Formula	Symmetry	Case	Method	Remark	Net spin moment of the cell [μB]	Largest spin moment on one atom [μB]
wurtzite GaP	-	cobalt dopant on a gallium site (CoGa), 1/18 substitution	BEEF-vdW	-	1.999	1.548
GaAlTeS	P3m1	Bi substituting for Te, 1 in 9	LDA	doubtful	0.416	0.128
InN₃Sc₂	C2/c, #15	neutral vacant scandium site (VSc) (site 1 of 2), simulation box of 36 atoms	r2SCAN+D3(BJ)	doubtful: the moment doesn't fit the electron count, so bands are partly filled on this k-mesh	2.879	0.357
beta-CCuNS	P6₃mc, #186	germanium dopant on a sulfur site (GeS), 1/8 substitution	HSE06	doubtful	0.500	0.137